r2SCAN+rVV10 predicts that SiHCl<sub>3</sub> adsorbed on freestanding monolayer h-BN (molecular adsorbate, areal density 0.74 nm⁻²) has a minimum non-bonding separation of adsorbate Cl from surface B of 3.59 angstrom, a largest adsorption-induced change in Si-Cl bond length of 0.001 angstrom and a largest adsorption-induced change in Si-H bond length of 0.000 angstrom.